Relaxed structures from a DFT study of these cases:
- P on Si's site with added H near the interface of SiO2 on Si(001) (model 3)
- P on Si's site near the interface of SiO2 on Si(001) (model 3)

They can include metastable forms and reference structures, such as a clean host or a free molecule. Learned potentials proposed many of the starting structures, and made any amorphous part.

A periodic cell (H7O69PSi132), relaxed in r2SCAN:
209
Lattice="10.8886 0 0 0 10.8886 0 0.5359 0.1607 30.0152" pbc="T T T"
O 2.812 8.191 0.15
O 8.319 2.705 0.243
Si 4.401 4.103 0.63
Si 1.658 7.099 0.604
Si 3.932 9.313 0.626
Si 1.289 1.283 0.714
Si 9.141 9.097 0.745
Si 7.249 1.562 0.773
Si 9.433 3.773 0.832
Si 7.452 7.376 0.768
Si 2.82 5.409 1.844
Si 5.577 8.209 1.943
Si 2.833 0.034 1.97
Si 8.323 5.518 1.97
Si 0.092 8.206 1.969
Si 5.675 2.771 2.056
Si 8.301 10.843 2.096
Si 0.044 2.615 2.173
Si 4.229 1.387 3.33
Si 1.489 4.086 3.318
Si 4.22 6.762 3.261
Si 1.455 9.569 3.348
Si 6.98 4.165 3.402
Si 9.714 6.791 3.378
Si 6.841 9.566 3.41
Si 9.63 1.266 3.519
Si 2.852 8.153 4.635
Si 2.857 2.741 4.692
Si 0.164 5.433 4.735
Si 5.555 5.474 4.726
Si 8.279 8.169 4.694
Si 5.534 0.043 4.766
Si 8.289 2.736 4.759
Si 0.145 10.849 4.82
Si 1.505 1.381 6.092
Si 6.916 1.39 6.117
Si 4.207 4.097 6.081
Si 9.677 4.077 6.093
Si 1.518 6.816 6.067
Si 6.925 6.831 6.088
Si 4.174 9.52 6.06
Si 9.628 9.498 6.117
Si 8.295 5.443 7.425
Si 11.018 8.147 7.439
Si 5.56 8.203 7.445
Si 2.842 10.888 7.438
Si 5.563 2.75 7.458
Si 11.017 2.717 7.46
Si 2.857 5.46 7.452
Si 8.284 10.896 7.467
Si 4.209 1.364 8.785
Si 9.646 1.369 8.837
Si 1.484 4.085 8.802
Si 6.955 4.089 8.813
Si 4.218 6.832 8.817
Si 9.659 6.787 8.792
Si 1.473 9.532 8.797
Si 6.899 9.566 8.84
Si 2.856 2.718 10.135
Si 8.284 8.147 10.13
Si 5.571 0.096 10.204
Si 8.268 2.712 10.213
Si 11.012 5.436 10.162
Si 5.594 5.455 10.152
Si 2.838 8.195 10.171
Si 11.013 10.879 10.177
Si 1.52 1.354 11.513
Si 4.201 4.111 11.471
Si 9.674 4.071 11.547
Si 1.486 6.792 11.513
Si 6.946 6.799 11.543
Si 9.611 9.507 11.495
Si 4.199 9.597 11.513
Si 6.823 1.504 11.653
Si 10.944 8.095 12.817
Si 5.583 8.232 12.814
Si 8.195 10.873 12.782
Si 11.081 2.72 12.864
Si 2.9 5.463 12.867
Si 8.341 5.452 12.939
Si 2.85 10.913 12.942
Si 5.344 2.984 13.189
Si 9.61 1.312 14.038
H 4.469 4.004 14.113
Si 1.429 9.428 14.122
Si 1.598 4.06 14.226
Si 4.294 6.872 14.176
Si 6.908 9.527 14.244
Si 4.176 1.359 14.428
P 7.034 4.176 14.37
Si 9.677 6.799 14.351
Si 10.888 10.756 15.38
Si 8.404 2.681 15.507
Si 2.833 8.168 15.504
Si 11.13 5.393 15.584
Si 5.779 5.733 15.643
Si 8.267 8.2 15.647
Si 5.587 10.868 15.676
Si 3.061 2.966 15.783
O 1.067 0.885 16.099
Si 10.113 3.665 16.772
Si 7.244 1.161 16.905
Si 4.231 4.603 16.887
Si 1.813 6.571 16.886
Si 4.008 9.61 16.897
Si 9.408 9.772 16.902
Si 0.805 2.005 17.239
Si 6.93 7.11 17.248
O 2.304 2.627 17.272
O 3.061 5.641 17.415
O 8.363 10.951 17.407
H 3.102 10.549 17.618
H 9.692 4.036 18.134
O 6.743 2.015 18.202
O 5.03 4.049 18.194
O 1.083 7.223 18.189
O 9.991 9.01 18.237
Si 5.381 8.51 18.385
O 11.161 1.206 18.542
Si 6.326 3.412 18.905
O 7.58 4.449 18.926
Si 10.627 7.687 18.946
O 9.571 6.445 18.95
Si 7.998 6.021 19.139
O 6 9.794 19.235
O 4.786 7.489 19.535
Si 10.916 1.225 20.135
O 5.875 3.096 20.406
O 11.056 8.12 20.443
O 9.33 1.167 20.513
O 0.684 2.588 20.666
O 7.726 6.318 20.727
Si 5.662 10.38 20.718
O 0.706 10.764 20.741
O 4.678 0.771 20.754
O 3.276 2.946 21.013
Si 4.57 7.647 21.14
Si 4.734 2.318 21.24
O 1.601 4.947 21.4
Si 10.947 9.425 21.393
O 7.047 10.867 21.367
O 3.043 7.248 21.483
O 4.927 9.182 21.536
Si 8.602 0.233 21.633
Si 1.798 3.328 21.564
O 9.366 9.695 21.649
O 5.523 6.664 21.988
Si 7.02 6.095 22.178
Si 2.336 6.057 22.32
O 6.992 4.536 22.639
O 5.223 2.493 22.777
O 0.805 9.153 22.79
O 8.75 0.946 23.067
O 1.537 2.802 23.066
O 3.479 5.231 23.114
O 1.346 6.677 23.429
O 7.727 6.948 23.36
Si 6.212 3.481 23.605
H 1.979 3.218 23.814
Si 0.676 8.048 23.959
O 10.028 7.738 24.262
Si 8.096 1.192 24.515
O 7.219 2.551 24.459
O 5.341 4.343 24.665
Si 3.924 5.106 24.653
Si 8.591 7.203 24.705
O 7.188 10.787 24.927
O 2.746 4.199 25.313
O 4.052 6.561 25.328
O 1.372 8.597 25.291
O 9.325 1.415 25.541
O 8.732 5.797 25.514
O 7.956 8.346 25.671
O 5.439 8.816 25.727
Si 6.887 9.539 25.928
H 2.836 10.582 25.861
O 0.761 2.679 26.163
Si 4.545 7.646 26.428
Si 2.151 9.423 26.442
Si 2.04 3.555 26.617
Si 10.162 2.223 26.655
O 9.359 3.597 26.991
Si 8.976 5.177 26.991
O 3.251 8.384 27.067
O 3.128 2.601 27.331
O 5.301 4.138 27.418
O 6.936 10.162 27.43
O 5.404 6.819 27.535
O 1.64 4.768 27.598
O 1.097 9.95 27.555
O 5.385 1.431 27.732
O 10.193 6.019 27.685
O 7.61 5.356 27.83
O 10.362 1.186 27.89
Si 4.578 2.803 28.011
Si 6.027 5.431 28.101
Si 6.157 0.216 28.492
Si 0.583 5.52 28.558
Si 11.03 10.757 28.58
O 9.918 9.735 29.182
O 1.377 6.723 29.288
H 7.7 7.3 29.349
O 5.095 10.182 29.298
O 7.215 0.916 29.486
O 4.422 3.095 29.598
O 10.907 4.445 29.615
H 2.343 2.383 29.731
O 5.768 5.343 29.706
O 0.966 0.323 29.89

A periodic cell (H7O69PSi132, charge +1, net moment 1 μB), relaxed in r2SCAN:
209
Lattice="10.8886 0 0 0 10.8886 0 0.5359 0.1607 30.0152" pbc="T T T"
O 2.81 8.183 0.147
O 8.318 2.697 0.238
Si 4.388 4.1 0.624
Si 1.654 7.093 0.594
Si 3.93 9.306 0.614
Si 1.279 1.274 0.711
Si 9.131 9.088 0.728
Si 7.245 1.555 0.758
Si 9.433 3.766 0.82
Si 7.445 7.365 0.755
Si 2.81 5.402 1.84
Si 5.572 8.197 1.932
Si 2.827 0.023 1.96
Si 5.666 2.757 2.039
Si 8.316 5.507 1.956
Si 0.082 8.197 1.953
Si 8.292 10.833 2.082
Si 0.04 2.61 2.169
Si 4.223 1.373 3.318
Si 1.482 4.078 3.314
Si 4.214 6.75 3.251
Si 1.448 9.554 3.331
Si 6.972 4.146 3.381
Si 9.709 6.779 3.364
Si 6.835 9.553 3.397
Si 9.622 1.253 3.505
Si 2.841 8.137 4.621
Si 2.848 2.724 4.68
Si 8.277 2.721 4.743
Si 0.154 5.422 4.727
Si 5.547 5.447 4.706
Si 8.273 8.153 4.678
Si 5.524 0.025 4.753
Si 0.135 10.83 4.801
Si 4.164 9.499 6.045
Si 1.492 1.36 6.074
Si 6.906 1.373 6.102
Si 4.196 4.079 6.068
Si 9.663 4.063 6.078
Si 1.51 6.803 6.058
Si 6.923 6.797 6.059
Si 9.623 9.48 6.101
Si 5.552 2.732 7.443
Si 11.001 2.696 7.435
Si 2.843 5.439 7.442
Si 8.292 5.43 7.418
Si 5.546 8.148 7.404
Si 11.01 8.13 7.432
Si 2.824 10.864 7.42
Si 8.274 10.875 7.446
Si 9.641 1.346 8.818
Si 4.183 1.351 8.759
Si 1.455 4.066 8.782
Si 6.936 4.081 8.795
Si 4.212 6.8 8.81
Si 9.659 6.772 8.796
Si 1.464 9.509 8.793
Si 6.901 9.491 8.777
Si 2.816 2.7 10.114
Si 8.281 8.128 10.133
Si 5.522 10.863 10.093
Si 8.275 2.72 10.178
Si 5.59 5.433 10.163
Si 11.002 5.412 10.172
Si 2.831 8.162 10.162
Si 11.003 10.862 10.168
Si 1.498 1.34 11.509
Si 6.873 1.307 11.453
Si 4.176 4.071 11.458
Si 1.504 6.756 11.521
Si 9.618 9.491 11.5
Si 4.178 9.563 11.511
Si 9.652 4.061 11.572
Si 6.939 6.791 11.553
Si 5.364 2.54 12.738
Si 10.977 8.095 12.825
Si 5.587 8.233 12.82
Si 8.211 10.851 12.816
Si 11.072 2.713 12.869
Si 2.922 5.434 12.896
Si 2.826 10.895 12.932
Si 8.379 5.513 12.966
H 6.248 3.51 13.712
Si 9.581 1.358 14.068
Si 1.426 9.436 14.142
Si 1.575 4.058 14.243
Si 4.312 6.882 14.2
Si 6.898 9.534 14.266
Si 4.166 1.359 14.376
Si 9.714 6.84 14.376
P 7.277 4.465 14.681
Si 10.888 10.791 15.392
Si 2.845 8.183 15.523
Si 8.467 2.735 15.633
Si 11.143 5.409 15.619
Si 3.081 2.978 15.746
Si 8.287 8.237 15.666
Si 5.596 10.917 15.679
Si 5.809 5.866 15.759
O 1.082 0.932 16.07
Si 10.205 3.686 16.877
Si 4.256 4.62 16.887
Si 1.831 6.586 16.91
Si 4.014 9.654 16.897
Si 9.43 9.804 16.927
Si 7.255 1.187 16.957
Si 0.89 2.007 17.27
O 2.415 2.588 17.252
Si 6.96 7.223 17.331
O 3.064 5.625 17.418
O 8.37 10.966 17.432
H 3.081 10.585 17.589
O 5.031 4.005 18.17
H 9.79 4.054 18.242
O 1.104 7.235 18.211
O 10.017 9.025 18.244
O 6.762 2.016 18.265
Si 5.384 8.598 18.422
O 0.366 1.179 18.553
Si 6.335 3.433 18.927
O 7.575 4.491 18.889
O 9.589 6.467 18.959
Si 10.649 7.708 18.972
Si 8.018 6.048 19.167
O 5.985 9.889 19.251
O 4.783 7.562 19.547
Si 10.964 1.242 20.149
O 5.884 3.164 20.432
O 9.373 1.193 20.504
O 11.074 8.152 20.462
O 0.715 2.629 20.637
O 4.686 0.83 20.788
O 7.754 6.317 20.751
Si 5.673 10.446 20.752
O 0.742 10.79 20.781
O 3.291 3.008 21.014
Si 4.585 7.699 21.163
Si 4.742 2.378 21.268
O 1.614 4.997 21.394
Si 10.964 9.453 21.425
O 7.073 10.928 21.366
O 3.061 7.295 21.505
Si 8.63 0.278 21.638
Si 1.808 3.378 21.559
O 4.957 9.231 21.56
O 9.382 9.732 21.655
O 5.544 6.698 21.979
Si 7.032 6.119 22.202
Si 2.356 6.092 22.331
O 7.002 4.564 22.667
O 5.223 2.54 22.802
O 0.807 9.171 22.823
O 8.77 0.995 23.067
O 1.528 2.841 23.051
O 3.5 5.256 23.115
O 1.368 6.698 23.446
O 7.735 6.982 23.373
Si 6.222 3.513 23.638
H 1.967 3.242 23.809
Si 0.687 8.058 23.988
O 10.043 7.729 24.283
Si 8.1 1.206 24.518
O 7.223 2.567 24.479
O 5.352 4.379 24.691
Si 3.923 5.122 24.662
Si 8.599 7.215 24.724
O 7.191 10.792 24.902
O 2.746 4.197 25.299
O 4.025 6.574 25.346
O 1.38 8.603 25.321
O 8.715 5.803 25.524
O 9.319 1.407 25.557
O 7.974 8.366 25.683
O 5.45 8.812 25.708
Si 6.889 9.55 25.913
H 2.835 10.603 25.868
O 0.755 2.68 26.147
Si 4.551 7.659 26.431
Si 2.164 9.442 26.459
Si 2.031 3.558 26.602
Si 10.162 2.225 26.658
O 9.36 3.6 26.994
Si 8.966 5.176 26.998
O 3.275 8.415 27.084
O 3.113 2.605 27.327
O 5.282 4.143 27.423
O 6.926 10.179 27.412
O 5.411 6.826 27.534
O 1.627 4.775 27.576
O 1.114 9.963 27.579
O 5.368 1.436 27.735
O 10.177 6.023 27.697
O 7.602 5.341 27.842
O 10.372 1.196 27.9
Si 4.56 2.807 28.009
Si 6.018 5.433 28.102
Si 6.147 0.22 28.481
Si 0.577 5.518 28.548
Si 11.023 10.76 28.586
O 9.905 9.73 29.17
O 1.376 6.718 29.28
H 7.69 7.289 29.338
O 5.096 10.177 29.294
O 7.211 0.913 29.475
O 4.398 3.097 29.598
O 10.916 4.438 29.611
H 2.328 2.359 29.713
O 5.752 5.346 29.709
O 0.932 0.31 29.922

A periodic cell (H7O69PSi132, charge +2), relaxed in r2SCAN:
209
Lattice="10.8886 0 0 0 10.8886 0 0.5359 0.1607 30.0152" pbc="T T T"
O 2.822 8.171 0.145
O 8.343 2.681 0.237
Si 4.397 4.099 0.603
Si 1.662 7.083 0.57
Si 3.942 9.296 0.596
Si 1.287 1.249 0.68
Si 7.257 1.547 0.734
Si 7.454 7.343 0.725
Si 9.133 9.075 0.694
Si 9.461 3.753 0.797
Si 2.823 5.394 1.84
Si 2.836 0.01 1.95
Si 8.331 5.492 1.941
Si 0.086 8.188 1.941
Si 5.587 8.178 1.917
Si 5.679 2.75 2.03
Si 8.305 10.815 2.069
Si 0.073 2.597 2.154
Si 4.231 6.737 3.234
Si 4.24 1.357 3.296
Si 1.501 4.065 3.302
Si 9.723 6.761 3.344
Si 1.463 9.536 3.309
Si 6.996 4.13 3.363
Si 6.851 9.533 3.378
Si 9.644 1.24 3.472
Si 2.857 8.122 4.62
Si 2.869 2.706 4.673
Si 8.305 2.7 4.737
Si 0.168 5.405 4.718
Si 5.569 5.436 4.696
Si 8.286 8.131 4.67
Si 5.539 10.897 4.741
Si 0.15 10.811 4.79
Si 4.228 4.057 6.046
Si 1.53 6.777 6.043
Si 4.186 9.48 6.033
Si 1.516 1.333 6.054
Si 6.931 1.346 6.082
Si 9.698 4.034 6.071
Si 6.945 6.776 6.051
Si 9.645 9.452 6.079
Si 0.159 2.672 7.444
Si 5.576 2.705 7.434
Si 2.874 5.416 7.427
Si 8.314 5.396 7.408
Si 0.141 8.107 7.424
Si 5.56 8.129 7.406
Si 2.843 10.841 7.421
Si 8.294 10.845 7.433
Si 4.216 1.32 8.75
Si 9.676 1.302 8.79
Si 1.539 4.024 8.783
Si 6.957 4.05 8.781
Si 9.692 6.725 8.771
Si 4.22 6.779 8.801
Si 1.486 9.479 8.784
Si 6.931 9.461 8.768
Si 8.308 2.677 10.15
Si 5.6 5.409 10.147
Si 11.066 5.379 10.138
Si 8.298 8.072 10.108
Si 5.54 10.833 10.099
Si 2.9 2.673 10.161
Si 2.84 8.137 10.177
Si 11.025 10.829 10.171
Si 6.924 1.262 11.431
Si 1.551 1.291 11.499
Si 4.278 4.045 11.524
Si 9.729 4.003 11.491
Si 1.531 6.709 11.53
Si 6.953 6.742 11.526
Si 9.649 9.406 11.461
Si 4.204 9.523 11.518
Si 10.95 8.01 12.84
Si 5.593 8.168 12.832
Si 8.223 10.747 12.767
Si 5.604 2.617 12.868
Si 11.102 2.66 12.853
Si 2.952 5.401 12.924
Si 8.349 5.353 12.868
Si 2.864 10.872 12.955
Si 9.672 1.174 13.971
P 7.186 3.772 13.993
Si 1.43 9.37 14.142
Si 1.567 4.038 14.241
Si 4.277 6.89 14.254
Si 6.884 9.493 14.259
Si 4.216 1.398 14.382
Si 9.609 6.73 14.351
Si 8.439 2.535 15.39
Si 10.902 10.697 15.401
H 6.593 5.077 15.492
Si 11.077 5.374 15.593
Si 2.797 8.141 15.559
Si 8.239 8.183 15.664
Si 5.556 10.869 15.67
Si 3.071 3.008 15.774
Si 5.599 6.079 16.015
O 1.05 0.892 16.059
Si 10.06 3.615 16.717
Si 7.226 1.156 16.876
Si 1.717 6.559 16.944
Si 3.957 9.648 16.907
Si 9.385 9.767 16.924
Si 4.132 4.679 17.029
Si 0.804 1.997 17.223
O 2.321 2.6 17.229
Si 6.914 7.361 17.446
O 8.33 10.944 17.392
H 3.021 10.627 17.523
O 2.83 5.532 17.562
H 9.491 3.959 18.032
O 6.769 2.11 18.105
O 1.005 7.303 18.19
O 4.926 4.001 18.267
O 9.898 9.026 18.284
O 11.161 1.211 18.526
Si 5.349 8.717 18.495
Si 6.293 3.431 18.915
O 7.482 4.542 18.916
O 9.542 6.443 18.956
Si 10.561 7.715 18.995
Si 7.96 6.081 19.2
O 5.87 10.03 19.323
O 4.761 7.64 19.587
Si 10.92 1.27 20.133
O 5.915 3.024 20.412
O 9.334 1.245 20.519
O 10.993 8.157 20.481
O 0.72 2.642 20.599
O 0.686 10.801 20.741
O 7.747 6.365 20.785
Si 5.611 10.493 20.863
O 4.568 0.825 20.96
O 3.299 3.093 20.974
Si 4.569 7.718 21.207
Si 4.708 2.401 21.297
O 7.024 0.114 21.423
O 1.577 5.024 21.392
Si 10.908 9.482 21.419
Si 1.801 3.405 21.524
O 3.038 7.32 21.523
Si 8.593 0.333 21.657
O 4.973 9.228 21.655
O 9.33 9.779 21.662
O 5.514 6.679 21.992
Si 7.016 6.139 22.223
Si 2.32 6.113 22.332
O 7.017 4.578 22.669
O 5.175 2.629 22.826
O 0.77 9.207 22.809
O 1.541 2.834 23.009
O 8.764 1.044 23.088
O 3.462 5.274 23.118
O 1.332 6.726 23.443
O 7.699 7.009 23.4
Si 6.213 3.558 23.652
H 2.001 3.221 23.762
Si 0.664 8.094 23.975
O 10.022 7.771 24.288
Si 8.072 1.231 24.529
O 7.186 2.587 24.5
O 5.364 4.462 24.696
Si 3.906 5.146 24.656
Si 8.588 7.239 24.731
O 7.17 10.805 24.895
O 2.762 4.176 25.289
O 1.372 8.64 25.303
O 3.97 6.596 25.353
O 8.726 5.822 25.526
O 9.277 1.418 25.589
O 7.961 8.377 25.704
O 5.435 8.819 25.699
Si 6.873 9.559 25.899
H 2.833 10.637 25.858
O 0.741 2.675 26.134
Si 4.525 7.677 26.422
Si 2.159 9.472 26.438
Si 2.018 3.555 26.578
Si 10.148 2.238 26.66
O 9.366 3.62 27.01
Si 8.956 5.192 26.996
O 3.263 8.45 27.084
O 3.084 2.609 27.341
O 5.256 4.149 27.419
O 6.915 10.187 27.402
O 1.605 4.788 27.532
O 5.384 6.836 27.528
O 1.113 9.989 27.568
O 5.351 1.443 27.733
O 10.151 6.04 27.729
O 7.581 5.346 27.826
O 10.367 1.218 27.916
Si 4.539 2.812 28
Si 5.998 5.443 28.079
Si 6.14 0.228 28.462
Si 0.574 5.52 28.525
Si 11.014 10.768 28.571
O 9.897 9.724 29.145
O 1.389 6.709 29.266
H 7.692 7.265 29.312
O 5.099 10.183 29.291
O 7.209 0.917 29.459
O 4.391 3.095 29.598
O 10.947 4.43 29.603
H 2.333 2.313 29.665
O 5.748 5.352 29.695
O 0.906 0.288 29.935

A periodic cell (H7O69PSi132, charge +2), relaxed in r2SCAN:
209
Lattice="10.8886 0 0 0 10.8886 0 0.5359 0.1607 30.0152" pbc="T T T"
O 8.329 2.711 0.241
O 2.822 8.195 0.15
Si 4.406 4.106 0.623
Si 1.666 7.103 0.592
Si 3.939 9.318 0.617
Si 1.296 1.284 0.704
Si 9.148 9.098 0.737
Si 7.259 1.567 0.761
Si 9.446 3.778 0.82
Si 7.461 7.378 0.757
Si 2.828 5.414 1.837
Si 5.588 8.213 1.93
Si 2.843 0.04 1.961
Si 5.688 2.776 2.048
Si 8.335 5.523 1.957
Si 0.102 8.211 1.959
Si 8.312 10.848 2.085
Si 0.058 2.622 2.164
Si 4.232 6.767 3.247
Si 4.241 1.391 3.317
Si 1.5 4.092 3.309
Si 1.468 9.574 3.334
Si 6.997 4.17 3.389
Si 9.727 6.794 3.365
Si 6.852 9.57 3.395
Si 9.644 1.27 3.505
Si 2.867 8.16 4.62
Si 2.869 2.745 4.678
Si 8.309 2.744 4.746
Si 0.177 5.439 4.723
Si 5.571 5.479 4.709
Si 8.292 8.174 4.674
Si 5.546 0.047 4.751
Si 0.159 10.854 4.804
Si 1.535 6.823 6.049
Si 4.189 9.525 6.047
Si 1.518 1.383 6.078
Si 6.931 1.397 6.094
Si 4.222 4.104 6.059
Si 9.699 4.082 6.085
Si 6.944 6.834 6.069
Si 9.643 9.501 6.094
Si 5.577 2.757 7.432
Si 2.877 5.467 7.43
Si 8.316 5.451 7.41
Si 0.146 8.154 7.417
Si 5.574 8.199 7.424
Si 2.853 10.89 7.425
Si 8.302 10.905 7.436
Si 0.159 2.726 7.454
Si 4.216 1.384 8.761
Si 9.669 1.365 8.81
Si 1.528 4.093 8.797
Si 6.958 4.103 8.786
Si 4.231 6.833 8.803
Si 9.686 6.793 8.774
Si 1.484 9.531 8.783
Si 6.929 9.561 8.8
Si 5.556 0.062 10.139
Si 11.047 5.443 10.142
Si 5.613 5.467 10.144
Si 8.312 8.159 10.103
Si 2.894 2.73 10.154
Si 8.302 2.741 10.163
Si 2.85 8.193 10.157
Si 11.031 10.884 10.16
Si 1.532 1.364 11.496
Si 6.909 1.406 11.533
Si 4.266 4.112 11.517
Si 9.701 4.082 11.512
Si 1.515 6.785 11.514
Si 6.966 6.825 11.508
Si 9.642 9.503 11.477
Si 4.199 9.604 11.494
Si 11.073 2.711 12.84
Si 10.975 8.106 12.824
Si 5.598 8.251 12.782
Si 8.227 10.84 12.796
Si 2.919 5.444 12.884
Si 8.378 5.485 12.874
Si 2.866 10.939 12.922
Si 5.577 2.791 12.967
Si 9.609 1.321 14.038
Si 1.45 9.458 14.131
Si 1.549 4.066 14.222
Si 4.288 6.917 14.154
Si 6.893 9.533 14.245
P 7.049 4.182 14.263
Si 9.675 6.816 14.343
Si 4.225 1.409 14.389
Si 10.891 10.772 15.391
Si 8.38 2.692 15.493
Si 5.949 5.885 15.514
Si 2.841 8.186 15.52
Si 11.104 5.404 15.596
Si 8.249 8.202 15.651
Si 5.579 10.887 15.676
Si 2.933 2.875 15.753
H 5.03 4.755 15.959
O 1.048 0.943 16.104
Si 10.066 3.689 16.787
Si 7.223 1.177 16.901
Si 1.767 6.613 16.883
Si 3.999 9.643 16.907
Si 9.395 9.789 16.923
Si 3.953 4.405 17.088
Si 0.731 2.01 17.291
O 2.256 2.635 17.316
Si 6.927 7.121 17.312
O 3.025 5.664 17.431
O 8.351 10.977 17.395
H 3.073 10.581 17.6
H 9.627 4.07 18.136
O 6.696 2.047 18.17
O 5.012 4.094 18.23
O 1.054 7.266 18.182
O 9.946 9.015 18.254
Si 5.343 8.539 18.418
O 11.103 1.174 18.558
Si 6.315 3.411 18.946
O 7.552 4.458 18.938
O 9.566 6.447 18.954
Si 10.605 7.707 18.977
Si 8.006 6.013 19.197
O 5.986 9.805 19.252
O 4.74 7.498 19.527
Si 10.892 1.219 20.173
O 5.851 3.075 20.421
O 9.309 1.168 20.54
O 11.045 8.134 20.46
O 0.683 2.594 20.634
O 4.662 0.759 20.776
O 7.74 6.312 20.765
Si 5.652 10.374 20.756
O 0.697 10.766 20.765
O 3.263 2.94 21.002
Si 4.541 7.633 21.151
Si 4.709 2.303 21.277
O 1.591 4.942 21.395
Si 10.942 9.43 21.436
O 7.039 10.858 21.388
O 3.016 7.238 21.48
O 4.918 9.162 21.545
Si 1.785 3.326 21.567
Si 8.591 0.233 21.675
O 9.36 9.697 21.674
O 5.504 6.627 21.947
Si 6.997 6.079 22.212
Si 2.317 6.048 22.334
O 6.976 4.515 22.639
O 5.204 2.487 22.801
O 0.81 9.147 22.817
O 8.743 0.957 23.092
O 1.517 2.78 23.054
O 3.47 5.227 23.114
O 1.327 6.666 23.436
O 7.663 6.946 23.395
Si 6.2 3.474 23.633
H 1.938 3.187 23.82
Si 0.649 8.029 23.981
O 9.99 7.721 24.21
Si 8.086 1.19 24.547
O 7.205 2.547 24.481
O 5.332 4.354 24.672
Si 3.907 5.104 24.661
Si 8.57 7.198 24.72
O 7.178 10.78 24.929
O 2.733 4.183 25.301
O 4.029 6.562 25.329
O 1.312 8.554 25.334
O 8.727 5.792 25.519
O 9.312 1.41 25.57
O 7.961 8.348 25.688
O 5.438 8.808 25.721
H 2.797 10.554 25.799
Si 6.88 9.534 25.935
O 0.753 2.677 26.165
Si 4.535 7.648 26.426
Si 2.131 9.414 26.437
Si 2.033 3.552 26.617
Si 10.157 2.227 26.673
O 9.356 3.601 27.007
Si 8.972 5.18 27.001
O 3.245 8.393 27.063
O 3.123 2.605 27.336
O 5.294 4.144 27.42
O 6.933 10.163 27.432
O 5.394 6.822 27.534
O 1.641 4.778 27.584
O 1.109 9.97 27.565
O 5.386 1.439 27.73
O 10.188 6.027 27.691
O 7.606 5.364 27.837
O 10.365 1.198 27.915
Si 4.575 2.807 28.01
Si 6.022 5.437 28.099
Si 6.158 0.224 28.487
Si 0.587 5.528 28.548
Si 11.032 10.764 28.587
O 9.921 9.733 29.179
O 1.383 6.73 29.283
H 7.709 7.299 29.34
O 5.096 10.193 29.299
O 7.218 0.919 29.485
O 4.423 3.096 29.602
O 10.925 4.45 29.613
H 2.343 2.376 29.711
O 5.766 5.353 29.707
O 0.957 0.315 29.914
